| crystal | space group | theory | result |
|---|---|---|---|
| Rb2Cu2NpTe4 | C2/m | r2SCAN+rVV10 shifted to the HSE06 gap | calculated excess of the optical onset over the energy gap 0.21 eV; direct-transition absorption onset at α = 10 × 10⁴ cm⁻¹ 1.62 eV; optical absorption coefficient for vertical transitions at a wavelength of 589 nm 12 per μm; ideal solar cell efficiency for a 0.5 μm thick absorber with direct absorption only 15.2 % |
| Na₂PuSbS₄ | P2/m, no. 10 | r2SCAN shifted to the HSE06 gap | calculated excess of the optical onset over the energy gap 0.56 eV; direct-transition absorption onset at α = 10 × 10⁴ cm⁻¹ 3.43 eV; optical absorption coefficient for vertical transitions at a wavelength of 589 nm 0.00 per μm; ideal solar cell efficiency for a 0.5 μm thick absorber with direct absorption only 10.8 % |
| Sn₄GeTe₄Se | R3m, no. 160 | r2SCAN shifted to the HSE06 gap + spin-orbit coupling | calculated excess of the optical onset over the energy gap 0.13 eV; direct-transition absorption onset at α = 10 × 10⁴ cm⁻¹ 0.80 eV; optical absorption coefficient for vertical transitions at a wavelength of 589 nm 120 per μm; ideal solar cell efficiency for a 0.5 μm thick absorber with direct absorption only 1.0 % |
| SrSe2 | Pnma | r2SCAN+rVV10 shifted to the HSE06 gap | calculated excess of the optical onset over the energy gap 0.22 eV; direct-transition absorption onset at α = 10 × 10⁴ cm⁻¹ 1.38 eV; ideal solar cell efficiency for a 0.5 μm thick absorber with direct absorption only 24.6 % |
| CsYTe₄ | P4/nbm, no. 125 | r2SCAN+rVV10 shifted to the HSE06 gap | calculated excess of the optical onset over the energy gap 1.27 eV; direct-transition absorption onset at α = 10 × 10⁴ cm⁻¹ 2.03 eV; optical absorption coefficient for vertical transitions at a wavelength of 589 nm 11 per μm; ideal solar cell efficiency for a 0.5 μm thick absorber with direct absorption only 5.6 % |
| Ag₂ScInS₄ | I4̄, no. 82 | r2SCAN shifted to the HSE06 gap | calculated excess of the optical onset over the energy gap 0.13 eV; direct-transition absorption onset at α = 10 × 10⁴ cm⁻¹ 3.25 eV; optical absorption coefficient for vertical transitions at a wavelength of 589 nm 0.00 per μm; ideal solar cell efficiency for a 0.5 μm thick absorber with direct absorption only 7.5 % |
| SrLaAuTe2Se | Cmcm | r2SCAN+rVV10 shifted to the HSE06 gap | calculated excess of the optical onset over the energy gap 0.24 eV; direct-transition absorption onset at α = 10 × 10⁴ cm⁻¹ 2.49 eV; optical absorption coefficient for vertical transitions at a wavelength of 589 nm 3.1 per μm; ideal solar cell efficiency for a 0.5 μm thick absorber with direct absorption only 25.2 % |
| C₃₆H₃₄O₂ | P1̄, no. 2 | r2SCAN+rVV10 shifted to the HSE06 gap | calculated excess of the optical onset over the energy gap 0.08 eV; direct-transition absorption onset at α = 10 × 10⁴ cm⁻¹ 2.48 eV; optical absorption coefficient for vertical transitions at a wavelength of 589 nm 0.00 per μm; ideal solar cell efficiency for a 0.5 μm thick absorber with direct absorption only 8.3 % |
| MnAt₂O₆ | P2₁, no. 4 | r2SCAN+U shifted to the HSE06 gap | calculated excess of the optical onset over the energy gap 0.07 eV; direct-transition absorption onset at α = 10 × 10⁴ cm⁻¹ 2.95 eV; optical absorption coefficient for vertical transitions at a wavelength of 589 nm 0.00 per μm; ideal solar cell efficiency for a 0.5 μm thick absorber with direct absorption only 8.1 % |
| AuInS₂ | Ibam, no. 72 | r2SCAN+rVV10 shifted to the HSE06 gap | calculated excess of the optical onset over the energy gap 0.57 eV; direct-transition absorption onset at α = 10 × 10⁴ cm⁻¹ 3.35 eV; optical absorption coefficient for vertical transitions at a wavelength of 589 nm 0.00 per μm; ideal solar cell efficiency for a 0.5 μm thick absorber with direct absorption only 6.4 % |
| Zn₃PAt₃ | Pm, no. 6 | r2SCAN+rVV10 shifted to the HSE06 gap | calculated excess of the optical onset over the energy gap 0.13 eV; direct-transition absorption onset at α = 10 × 10⁴ cm⁻¹ 3.34 eV; optical absorption coefficient for vertical transitions at a wavelength of 589 nm 0.00 per μm; ideal solar cell efficiency for a 0.5 μm thick absorber with direct absorption only 16.9 % |
| K₃Np₂O₅F₂ | I4/mmm, no. 139 | r2SCAN shifted to the HSE06 gap | calculated excess of the optical onset over the energy gap 0.07 eV; direct-transition absorption onset at α = 10 × 10⁴ cm⁻¹ 2.74 eV; optical absorption coefficient for vertical transitions at a wavelength of 589 nm 0.00 per μm; ideal solar cell efficiency for a 0.5 μm thick absorber with direct absorption only 8.9 % |
| La₂ZrN₂S₂ | I4/mmm, no. 139 | r2SCAN shifted to the HSE06 gap | calculated excess of the optical onset over the energy gap 0.02 eV; direct-transition absorption onset at α = 10 × 10⁴ cm⁻¹ 3.16 eV; optical absorption coefficient for vertical transitions at a wavelength of 589 nm 4.2 per μm; ideal solar cell efficiency for a 0.5 μm thick absorber with direct absorption only 28.8 % |
| CsRbSr₂Bi₂ | P4mm, no. 99 | r2SCAN+rVV10 shifted to the HSE06 gap | calculated excess of the optical onset over the energy gap 0.43 eV; direct-transition absorption onset at α = 10 × 10⁴ cm⁻¹ 2.18 eV; optical absorption coefficient for vertical transitions at a wavelength of 589 nm 7.5 per μm; ideal solar cell efficiency for a 0.5 μm thick absorber with direct absorption only 20.1 % |
| Sc₆OsO₁₂ | R3̄, no. 148 | r2SCAN shifted to the HSE06 gap | calculated excess of the optical onset over the energy gap 0.05 eV; direct-transition absorption onset at α = 10 × 10⁴ cm⁻¹ 1.61 eV; optical absorption coefficient for vertical transitions at a wavelength of 589 nm 0.30 per μm; ideal solar cell efficiency for a 0.5 μm thick absorber with direct absorption only 21.7 % |
| PtS₂ (platinum disulfide) | R3̄m, no. 166 | r2SCAN+rVV10 shifted to the HSE06 gap | calculated excess of the optical onset over the energy gap 0.24 eV; direct-transition absorption onset at α = 10 × 10⁴ cm⁻¹ 2.57 eV; optical absorption coefficient for vertical transitions at a wavelength of 589 nm 0.00 per μm; ideal solar cell efficiency for a 0.5 μm thick absorber with direct absorption only 14.2 % |
| Li₂TlNpO₆ | R3, no. 146 | r2SCAN shifted to the HSE06 gap + spin-orbit coupling | calculated excess of the optical onset over the energy gap 0.30 eV; direct-transition absorption onset at α = 10 × 10⁴ cm⁻¹ 3.40 eV; optical absorption coefficient for vertical transitions at a wavelength of 589 nm 0.00 per μm; ideal solar cell efficiency for a 0.5 μm thick absorber with direct absorption only 12.1 % |
| Ta₂Ni₃S₈ | Pbam, no. 55 | r2SCAN shifted to the HSE06 gap | calculated excess of the optical onset over the energy gap 0.16 eV; direct-transition absorption onset at α = 10 × 10⁴ cm⁻¹ 1.45 eV; optical absorption coefficient for vertical transitions at a wavelength of 589 nm 35 per μm; ideal solar cell efficiency for a 0.5 μm thick absorber with direct absorption only 27.1 % |
| Y₃O₃Te | R3̄, no. 148 | r2SCAN shifted to the HSE06 gap | calculated excess of the optical onset over the energy gap 0.67 eV; direct-transition absorption onset at α = 10 × 10⁴ cm⁻¹ 1.19 eV; optical absorption coefficient for vertical transitions at a wavelength of 589 nm 23 per μm; ideal solar cell efficiency for a 0.5 μm thick absorber with direct absorption only 7.4 % |
| KAuSe₅ | Ibam, no. 72 | r2SCAN+rVV10 shifted to the HSE06 gap | calculated excess of the optical onset over the energy gap 0.13 eV; direct-transition absorption onset at α = 10 × 10⁴ cm⁻¹ 2.30 eV; optical absorption coefficient for vertical transitions at a wavelength of 589 nm 5.0 per μm; ideal solar cell efficiency for a 0.5 μm thick absorber with direct absorption only 23.3 % |
| CsMnScSe3 | Cmcm | r2SCAN+rVV10 shifted to the HSE06 gap | calculated excess of the optical onset over the energy gap 0.18 eV; direct-transition absorption onset at α = 10 × 10⁴ cm⁻¹ 2.88 eV; optical absorption coefficient for vertical transitions at a wavelength of 589 nm 0.00 per μm; ideal solar cell efficiency for a 0.5 μm thick absorber with direct absorption only 8.1 % |
| CsCuCl₆ | P1̄, no. 2 | r2SCAN+rVV10 shifted to the HSE06 gap | calculated excess of the optical onset over the energy gap 0.21 eV; direct-transition absorption onset at α = 10 × 10⁴ cm⁻¹ 2.00 eV; ideal solar cell efficiency for a 0.5 μm thick absorber with direct absorption only 17.8 % |
| MnScAlS₄ | Imma, no. 74 | r2SCAN shifted to the HSE06 gap | calculated excess of the optical onset over the energy gap 1.10 eV; direct-transition absorption onset at α = 10 × 10⁴ cm⁻¹ 3.15 eV; optical absorption coefficient for vertical transitions at a wavelength of 589 nm 0.30 per μm; ideal solar cell efficiency for a 0.5 μm thick absorber with direct absorption only 10.2 % |
| K2TiP2 | Ibam | r2SCAN+rVV10 shifted to the HSE06 gap | calculated excess of the optical onset over the energy gap 0.14 eV; direct-transition absorption onset at α = 10 × 10⁴ cm⁻¹ 1.32 eV; ideal solar cell efficiency for a 0.5 μm thick absorber with direct absorption only 28.4 % |